Simulation summary

With LDA, we obtain for the Ga3As2Sb (110) surface in Cmc21 (thickness t = 12.1 Å) (remark: doubtful: it includes the strain energy of another functional's geometry) a specific surface energy of 0.6 J m⁻².
With rev-vdW-DF2, we obtain for the Ag8Ga (110) surface in I4/mmm (thickness t = 12.1 Å) (remark: doubtful: it includes the strain energy of another functional's geometry) a specific surface energy of 1.1 J m⁻².
Calculations on the lead metastannate (11-20) surface in R-3c (thickness t = 5.8 Å) with r2SCAN yield a specific surface energy of 0.5 J m⁻².
Calculations on the ordered Mg0.5Hg0.25Zn0.25Te (11-20) surface in P3m1 (thickness t = 6.7 Å) with SG4 (remark: doubtful: it includes the strain energy of another functional's geometry) yield a specific surface energy of 0.2 J m⁻².
Calculations on the Cd2OS (110) surface in I-42d (thickness t = 3.9 Å) with MS2 (remark: doubtful: it includes the strain energy of another functional's geometry) yield a specific surface energy of 0.4 J m⁻².
Calculations on the (10-10) surface of Y3Ir2AgIn3 in P-62m (13.1 Å film) with r2SCAN yield a specific surface energy of 1.3 J m⁻².
With PBEsol, we obtain for the Rh2Pt (100) surface in Pnma (thickness t = 10.8 Å) a specific surface energy of 2.7 J m⁻².
With WC, we obtain for the HfPtGe (001) surface in Pnma (thickness t = 19.1 Å) (remark: doubtful: it includes the strain energy of another functional's geometry) a specific surface energy of 2.4 J m⁻².
Calculations on the ordered In0.75Al0.25As (11-20) surface in P3m1 (thickness t = 8.4 Å) with optPBE-vdW (remark: doubtful: it includes the strain energy of another functional's geometry) yield a specific surface energy of 0.5 J m⁻².
With HSE06, we obtain for the (110) surface of K2Pd2CoS4 in Fmmm (10.5 Å film) (remark: doubtful: it includes the strain energy of another functional's geometry) a specific surface energy of 0.7 J m⁻².
Calculations on the D019 Ni3In (10-10) surface (thickness t = 4.6 Å) with PET-OMat-S (machine-learned potential) yield a specific surface energy of 1.3 J m⁻².
With HSE06, we obtain for the dipalladium silicide (100) surface in P4/nmm (thickness t = 9.3 Å) (remark: doubtful: it includes the strain energy of another functional's geometry) a specific surface energy of 1.3 J m⁻².